{"formula": "Hf2TiRh9", "sg": "P4/mmm", "xc": "r²SCAN", "smallest rhodium–rhodium separation d_min [Å]": 2.69, "shortest Ti–Rh distance [Å]": 2.69, "shortest Hf–Rh distance [Å]": 2.75}
{"formula": "GaMgZn", "sg": "C2/m", "xc": "r²SCAN", "shortest Zn–Ga distance [Å]": 2.50, "shortest Mg–Ga distance [Å]": 2.88}
{"formula": "In4LaPt4", "sg": "P63/mmc", "xc": "r²SCAN", "shortest Pt–In distance [Å]": 2.71, "shortest La–Pt distance [Å]": 3.05}
{"formula": "AuGaSc", "sg": "Pnma", "xc": "r²SCAN", "shortest Au–Ga distance [Å]": 2.53, "shortest Sc–Au distance [Å]": 2.95}
{"formula": "Ge8La5Mg8", "sg": "C2/m", "xc": "r²SCAN", "smallest germanium–germanium separation d_min [Å]": 2.59, "shortest Mg–Ge distance [Å]": 2.63, "shortest La–Ge distance [Å]": 3.09}
{"formula": "BrF4NO", "sg": "I4cm", "xc": "r2SCAN+rVV10", "shortest N–O distance [Å]": 1.08, "shortest Br–F distance [Å]": 1.86}
{"formula": "Cl6CoCs4", "sg": "Cc", "xc": "r2SCAN+U+rVV10", "shortest Co–Cl distance [Å]": 2.25, "shortest Cs–Cl distance [Å]": 3.29}
{"formula": "CuYZr2", "sg": "P4mm", "xc": "r²SCAN", "shortest Zr–Cu distance [Å]": 2.79, "shortest Y–Cu distance [Å]": 3.04, "smallest zirconium–zirconium separation d_min [Å]": 3.13}
{"formula": "Sr2GaAlSe5", "sg": "Cmc21", "xc": "r2SCAN+rVV10", "shortest Ga–Se distance [Å]": 2.35, "shortest Al–Se distance [Å]": 2.39, "shortest Sr–Se distance [Å]": 3.08}
{"formula": "Al4Au2GeLa", "sg": "P4/nmm", "xc": "r²SCAN", "shortest Au–Ge distance [Å]": 2.55, "shortest Au–Al distance [Å]": 2.56, "shortest La–Ge distance [Å]": 3.31}
{"formula": "H8N2O13P4Ti", "sg": "P-1", "xc": "r2SCAN+rVV10", "shortest N–H distance [Å]": 1.02, "shortest P–O distance [Å]": 1.46, "shortest Ti–O distance [Å]": 1.91}
{"formula": "Ni6ZnZr2", "sg": "C2/m", "xc": "r²SCAN", "shortest Ni–Zn distance [Å]": 2.35, "smallest nickel–nickel separation d_min [Å]": 2.37, "shortest Zr–Ni distance [Å]": 2.72}